Within PBEsol on r2SCAN geometries, Ge_Zr substitutional defect in amorphous ZrB₂ (sample mean, one value per site) (remark: not checked against measurements; a learned potential made the glass) is found to have a substitution energy with bulk Ge and bulk Zr as reference states of 3.09 eV. the gas-phase silylation MoO2(acac)2 + SiH2Cl2 → MoO2(SiHCl2)(acac) + Hacac (Hacac: acetylacetone (enol), acac: acetylacetonate) was studied in ωB97X-D3(BJ), where its activation entropy at 298 K and 1 bar relative to the separated reactants on the singlet surface equals -179.7 J/(mol K) and its ΔZPE‡ (singlet, relative to separated reactants) equals 5.1 kJ/mol. SiClCH2CHCH2 adsorbed on Co/Si-terminated CoSi2(110) was studied in optB88-vdW//rev-vdW-DF2 (remark: the same calculation in rev-vdW-DF2 missed its lab check; the surface itself rearranges), where its E_form using CH₄, SiH₄, HCl and H₂ gases as references equals 0.30 eV. Within PW6B95-D3(BJ)//ωB97X-D3(BJ), the reactant complex (RC) of the oxidative addition CoCl₂(g) + SiH₂Cl₂(g) → CoH(SiHCl₂)Cl₂(g) (quartet state) (remark: not checked against measurements) is found to have an enthalpy minus the summed enthalpies of the isolated reactants, all at 298 K of -39.0 kJ/mol. an isolated slab with 6 metal-atom layers built from bulk P42/nmc ZrO₂ in the (101) orientation (planes indexed in a 3.6 Å × 3.6 Å × 5.2 Å cell, no surface passivation, 2 substitutional Dy (Zr site, 2nd cation layer) and 1 vacant O site per 45 Å² cell) was studied in one-shot HSE06 on r2SCAN+rVV10 orbitals and geometries (remark: not checked against measurements; the k-mesh can miss a band edge; 4f levels left out), where its ionisation energy at the face closer to the dopants equals 6.86 eV, its ionization energy (IE) on the side opposite the dopants equals 7.88 eV, its electron affinity (E_vac − EC), near-dopant face equals 1.49 eV, its surface electron affinity on the side of the slab furthest from the dopant atoms equals 2.51 eV and its calculated band gap Eg (counting any surface states) equals 5.37 eV. The reaction BH3(g) → BH2* + H* (dissociative adsorption) at the two atoms of one dimer (bare C and bare C) on otherwise H-covered diamond(001)-2×1 (1.01 nm² supercell) was studied in r2SCAN+rVV10 (remark: not checked against measurements), where its E_ads before reaction (negative = bound) equals -0.09 eV and its energy of the product relative to the separated reactants equals -3.80 eV. Within DD-PBE0, O interstitial in amorphous In-Ga-Zn-O (In:Ga:Zn = 1:1:4) (site hosting a peroxo group at defect charge 0, one O having Zn and In neighbors at 2.00 and 2.20 Å respectively, its partner two Zn at 1.97 and 1.99 Å) (remark: a learned potential made the glass; not checked against measurements, and a related check on crystals missed; a single hole may be bound too weakly; one site in one model; includes a lasting rearrangement of the glass; a lower form of another sort isn't counted) is found to have an effective two-electron correlation energy (U_eff) of -0.74 eV. Within r2SCAN on r2SCAN+rVV10 geometries, the reaction Si-C + HCl → Si-Cl + H-C of one molecule with one Si-C bond in amorphous Si₄₀O₄₀N₁₈C₁₀H₁₄ cell representing SiOCN with 11 at.% H (lowest among the bonds of this kind examined) (remark: the same calculation in r2SCAN+rVV10 missed its lab check on reaction energies; the glass is a bond-switching model) is found to have an energy change on reaction, starting from the free gas and the gas-free glass (negative when favoured) of -2.50 eV. Within r2SCAN with half a core hole, an O atom (neighbours Ga at 1.96 Å (which has 5 O), Zn at 2.04 Å (4 O), In at 2.09 Å (5 O), In at 2.47 Å (6 O)) in amorphous InGaZnO4 (cooled at 3 K/ps) (defect-free, quenched sample 6, 1 eV broadening, energy scale calibrated to ZnO's measured peak) (remark: such values missed their lab check; a learned potential made the glass) is found to have an onset energy of the oxygen K-edge NEXAFS spectrum at the 0.25 Mb level of 531.82 eV, an intensity-weighted mean energy of the O K-edge absorption (528–548 eV) of 538.80 eV, an O K-edge XANES peak energy (peak 1 of 3) of 534.2 eV, an absorption peak position E_peak at the O K edge (peak 2 of 3) of 538.5 eV and an oxygen K-edge NEXAFS peak position (3rd peak out of 3) of 540.4 eV. the product complex of the gas-phase ligand exchange Ni(CH2CHCH2)Cp + SiCl(CH3)3 → NiCpCl + Si(CH2CHCH2)(CH3)3 (calculated as a singlet) was studied in ωB97X-D3(BJ), where its relative entropy at 298 K and 1 bar (vs. separated reactants) equals -177.0 J/(mol K) and its Hirshfeld group charge Q of the atoms originating from the first reactant equals 0.21 e. Within r²SCAN, an O atom (bonded to 1 In and 2 Ga; 3.96 Å from the defect) at interstitial H (charge -1; as a hydroxyl; nearest metals Ga at 2.5 Å, Zn at 2.7 Å, In at 2.7 Å, Ga at 3.0 Å and In at 3.0 Å) in amorphous 1:4:1 indium-gallium-zinc oxide (remark: such values missed their lab check; a learned potential made the glass; it may ionize in a larger cell; metals trap two of the electrons, and in HSE06 such forms are almost never as stable as charge +1; includes a lasting rearrangement of the glass) is found to have a ¹⁷O quadrupolar coupling constant C_Q of 2.91 MHz and an electric field gradient asymmetry parameter of 0.12. Within ωB97M-V/C-PCM//B3LYP-D4, Al-O bond breaking by H₂O₂(aq), without O-O scission, in Al₂O₃ modeled as an Al(OH)₂(H₂O)-OAl(OH)₂(H₂O) cluster (microsolvated by 3 extra waters, 1 mol/L etchant, metal binds the entering ligand first) (remark: this method missed its lab check; the change with temperature is unreliable; the metal has fewer neighbors than in many solids, so may react far more easily than its film; the metal may hold too few waters; ωB97M-V's barriers on metals are below measured ones; forms with a further bridge, which can be much lower, were left out) is found to have a decadic logarithm of the Eyring–Polanyi rate per bond in s⁻¹ at 80 °C with etchant at 1 mol dm⁻³ of 4.7. Within HISS, Al_Sn in rutile SnO₂ [P4₂/mnm] (N↑ − N↓ equivalent to 2 μB at q = +1 and 1 μB at q = 0) (remark: such values missed their lab check) is found to have an emission bandwidth at 0 K for electron capture by a center of charge +1 of 0.54 eV. F-43m GaAs containing 6.9×10²⁰ cm⁻³ of Mn_Ga defects (3.12% of Ga sites) (regular array of uncharged dopant atoms, r2SCAN-optimized cell of the undoped host, site point group -43m, spin-orbit effects omitted) was studied in LAK on r2SCAN geometries (remark: not checked against measurements), where its change in VBM energy due to doping, with the host atom cores as reference equals 0.095 eV, its spectral weight PKm(k) of the valence band edge state equals 78 %, its VBM weight on Mn equals 8.4 %, its exchange splitting of the valence band maximum (minority minus majority spin) equals -0.328 eV, its shift of the conduction band minimum on doping, referenced to the host atomic cores equals 0.056 eV and its spectral weight retained by the conduction band edge equals 91 %. Within LDA, the polar Pca2₁ phase of ZrO₂ with 6.25 cat.% Lu and compensating vacancies on 1.56% of O sites ((001)-oriented film at 0% epitaxial strain, biaxial, one Zr₃₀Lu₂O₆₃ special quasirandom structure, uniform switching through the t-phase) (remark: not checked against measurements) is found to have a barrier height for polarization switching of 28.0 meV per formula unit, a ΔE between final and initial polarization states, E_final − E_initial, with dopants kept on their original sites of 7.9 meV per formula unit and a c-axis spontaneous polarization, half the polarization change on switching of 51.2 μC/cm2. Within DD-RSH-CAM, Gd_Ti in cubic SrTiO₃ (remark: this method missed its lab check) is found to have a highest stable charge state of 1 e and a lowest stable charge state of -1 e. Ca on Ga's site next to Li on Ga's site in β-Ga2O3 [C2/m] (charge -2, spin 1/2, on the Ga site with 4 O at a mean 1.84 Å and the Ga site with 6 O at a mean 2.00 Å, about C1 symmetry) was studied in PBEsol on HSE06 geometries, where its total net spin on calcium atoms equals 0.00 electrons, its total net spin on gallium atoms equals -0.01 electrons, its total net spin on lithium atoms equals 0.00 electrons and its total net spin on oxygen atoms equals 1.01 electrons. EtCpH adsorbed on Al/Ru-terminated RuAl(110) (EtCpH: 1-ethylcyclopentadiene) was studied in r2SCAN+rVV10//rev-vdW-DF2 (remark: the same calculation in rev-vdW-DF2 missed its lab check on binding energies; the slab's lower magnetic state isn't used), where its adsorption free energy in the harmonic approximation at 200 °C and 10 Pa equals -0.94 eV, its adsorption free energy in the harmonic approximation at 300 °C and 10 Pa equals -0.64 eV and its adsorption free energy in the harmonic approximation at 400 °C and 10 Pa equals -0.35 eV. Within binary-encounter-Bethe (BEB) theory on G0W0 levels//ωB97X-D3(BJ), gaseous Ge(OH)(acac) (name: (acetylacetonato)(hydroxo)germanium) (remark: not checked against measurements) is found to have a kiz (Maxwellian, Te = 2 eV) of 5.8e-16 m³/s, a kiz (Maxwellian, Te = 3 eV) of 4.3e-15 m³/s, a kiz (Maxwellian, Te = 5 eV) of 2.7e-14 m³/s and a kiz (Maxwellian, Te = 10 eV) of 1.4e-13 m³/s. Within r2SCAN with semicore states, a Ga atom (bonded to 5 O at 1.85 to 2.14 Å) in amorphous 1:2:1 indium-gallium-zinc oxide (no defects, quench #6) (remark: such values missed their lab check; a learned potential made the glass) is found to have a gallium-71 quadrupolar coupling C_Q of 18.1 MHz. Within HISS, the Ga_Si defect near the interface of SiO₂ with the polar faces of GaN (a-SiO₂/GaN(000-1) N-face, interface 2, 3.8 Å into the a-SiO₂, site bonded to 4 O) (remark: one site in one model; shallow levels aren't counted) is found to have a q (E_VBM ≤ EF ≤ E_CBM, GaN) of -1 e. Si2H6 adsorbed on Si-terminated IrSi(011) (axes b < a < c) precovered with 8.9 Cl per nm² (1.57 nm² cell) was studied in RPBE//rev-vdW-DF2 (remark: the same calculation in rev-vdW-DF2 missed its lab check on clean surfaces; an adsorbed state may be short-lived; it may split as it lands; it binds differently on the clean surface), where its E_ads − E_ads(clean surface), positive if weaker equals -0.13 eV. Within r2SCAN+rVV10, Hf₀.₅Zr₀.₅O₂ (orthorhombic, Pca21, polar) with 1.56% of the anions replaced by N and 1.56% by F (all stresses relaxed to zero, one SQS model Hf₁₆Zr₁₆O₆₂NF, homogeneous (not domain-wall) switching with polar and spacer layers swapped) (remark: not checked against measurements) is found to have a ΔE between final and initial polarization states, E_final − E_initial, with dopants kept on their original sites of 25.1 meV per formula unit and a c-axis spontaneous polarization, half the polarization change on switching of 52.7 μC/cm2. Within ωB97M-V//r2SCAN+rVV10, the reaction AsH2C(CH3)3(g) + CH3* → AsHC(CH3)3* + CH4(g) (exchange with a surface group; the molecule's H atom bonds to the surface group's C atom, and the rest of the molecule stays on the surface) at a surface In atom on otherwise clean InP(110) (a neighbouring P bears H, 1.47 nm² cell) (remark: not checked against measurements) is found to have an E_ads before reaction (negative = bound) of -1.15 eV, an energy of reaction between isolated reactants and isolated products of -1.12 eV, a reaction energy to the adsorbed product state, referenced to the separated reactants, before desorption of -1.41 eV and an energy of desorption of the gaseous product of 0.29 eV. Within r2SCAN+rVV10//rev-vdW-DF2, the surface reaction CH₂(ads) → CH(ads) + H(ads) on ScSi(010) with mixed Sc/Si termination (c < a < b) (remark: the same calculation in rev-vdW-DF2 missed its lab check) is found to have an intrinsic activation energy of the surface step, from the adsorbed reactant of 1.01 eV. Within rev-vdW-DF2//r2SCAN+rVV10, the reaction N-H* + N-Ti(NH2)3* → (N)2Ti(NH2)2* + NH3 (condensation; following N-H* + TiCl4 → N-TiCl3* + HCl and then N-TiCl3* + NH3 → N-TiCl2(NH2)* + HCl and then N-TiCl2(NH2)* + NH3 → N-TiCl(NH2)2* + HCl and then N-TiCl(NH2)2* + NH3 → N-Ti(NH2)3* + HCl; the grafted Ti is bonded to one NH and one NH2 of the surface) on AlN(10-10) surface with one NH₂ bonded to each topmost Al atom and one H to each topmost N atom (cell area 0.93 nm²) (remark: not checked against measurements; the path ends above the lowest product, and the step's own rise may be far lower) is found to have a maximum rise in energy from any state to a later one on the full reaction and desorption profile of 0.75 eV. Within harmonic transition-state theory on optB88-vdW//rev-vdW-DF2, the conversion of adsorbed CH₃CH₂OH to adsorbed CH₂CH₂OH plus adsorbed hydrogen on Ru(0001) covered beforehand by 0.6 p-cymene per nm² (1.59 nm² cell, cymene: p-cymene) (remark: the same calculation in rev-vdW-DF2 missed its lab check on clean surfaces' barriers) is found to have a decadic logarithm of the forward rate coefficient in s⁻¹ at 200 °C of 5.3, a decadic logarithm of the forward rate coefficient in s⁻¹ at 300 °C of 6.5, a decadic logarithm of the forward rate coefficient in s⁻¹ at 400 °C of 7.4 and a log10 of the site-normalized backward rate constant in s⁻¹ at unit coverages, 300 °C of 6.2. Cl on C's site next to Ti on Si's site in 4H-SiC [P63mc] (4H polytype, charge 0, spin 1/2, on the quasi-cubic site of C and the quasi-cubic site of Si, about Cs symmetry, nucleus: C with 4 Si at 1.87 to 1.89 Å, 4.05 Å from the atom with the most spin, mean of 2 alike) was studied in HSE06 (remark: the ground state is unsure), where its isotropic HFCC for ¹³C equals 11.9 MHz, its axial component b of the carbon-13 hyperfine tensor (A∥ = a + 2b) equals 0.96 MHz, its local spin population from Voronoi analysis equals 0.009 electrons, its s-orbital spin population in the atom's PAW sphere equals 0.002 electrons and its PAW-sphere p spin population of the atom equals 0.004 electrons. A La_Hf-Liᵢ pair in m-HfO₂ (charge +2, spin 1, about C1 symmetry, nucleus: O with 3 Hf at 2.11 to 2.26 Å, 1 O at 2.22 Å and 1 Li at 2.26 Å, 2.22 Å from the atom with the most spin) was studied in HSE06, where its PAW-sphere p spin population of the atom equals 0.356 electrons. Within r²SCAN, an O vacancy near the interface of monoclinic HfO2(001) on amorphous SiO2 (0.6 Å into the amorphous SiO2 from interface 1) (remark: one site in one model; one charge is only metastable; the same calculation in HSE06 missed its lab check) is found to have a trap level Et(0/-1) above EV of monoclinic HfO₂ of 4.74 eV and a trap level Et(-1/-2) above EV of monoclinic HfO₂ of 5.08 eV. Within r2SCAN+rVV10, the band of the Mo-F stretch of F bonded to Mo (mixed with the Al-O stretch of OH bonded to two Al; the lower in wavenumber of 2 such; one mode per cell) at the reacting site before the step O-H* + O-MoF5* → (O)2MoF4* + HF (earlier: MoF6 binds at O-H and loses F as HF) on hydroxylated (0001) surface of α-Al₂O₃ at a bridging OH coverage of 15.3 nm⁻² (1.4 nm² surface cell) is found to have an average length of the stretching bonds of 1.892 angstrom and a k∥ (Cartesian, interatomic, along the bond) of 17.8 eV/Å². Within r2SCAN+rVV10, Nᵢ in Mg₃CdTe₄ [P-43m] (chemically ordered alloy) is found to have a shortest N–Te separation, defect charge 0 of 2.01 angstrom, a shortest N–Mg separation, defect charge -1 of 2.02 angstrom and a shortest N–Mg separation, defect charge -3 of 1.97 angstrom.